Calculated properties

TaRu2 (space group Pnma) | r²SCAN | average Bader volume per Ta atom: 12.4 Å^3 | average Bader volume per Ru atom: 16.3 Å^3
FrCuMgSe2 (space group Cmme) | r2SCAN+rVV10 | energy separation ΔE to the next valence band: 0.11 eV
Nb6MnAl2 (space group P-62m) | r²SCAN | avg. Bader charge (Nb): 0.36 e | avg. Bader charge (Mn): -1.16 e | avg. Bader charge (Al): -0.49 e
YPt2Cu2 (space group I4/mmm) | r²SCAN | N(E_F) including spin-orbit coupling: 0.31 per eV per atom | E_coh with spin-orbit coupling: 5.04 eV atom⁻¹
Mn3Zn7 (space group C2/m) | r²SCAN | ρλ along the worst axis: 13.5 ×10⁻¹⁶ Ω m² | current spin polarisation P: 66 %
ScMgHfFe (space group P4mm) | r²SCAN | average Bader volume per Sc atom: 14.0 Å^3 | average Bader volume per Mg atom: 13.9 Å^3 | average Bader volume per Hf atom: 24.6 Å^3 | average Bader volume per Fe atom: 25.5 Å^3
MnB2O4 (space group P21/c) | r2SCAN+U | C11: 231 GPa | C12: 73.3 GPa | C13: 141 GPa | C22: 353 GPa | C23: 129 GPa | C33: 383 GPa
Sc2Au2Zn15 (space group R-3m) | r²SCAN | electron occupation of the 3d subshell per scandium atom: 2.3 | centroid of the occupied Sc 3d PDOS (E_F = 0): -1.62 eV | electron occupation of the 5d subshell per gold atom: 9.8 | centroid of the occupied Au 5d PDOS (E_F = 0): -5.07 eV | electron occupation of the 3d subshell per zinc atom: 10 | centroid of the occupied Zn 3d PDOS (E_F = 0): -7.80 eV